DFT results

Within HSE06@PBE, a (0001) film of Ge3N4 (about 8 Å thick, with P for the outermost N) is found to have an EA of 4.50 eV.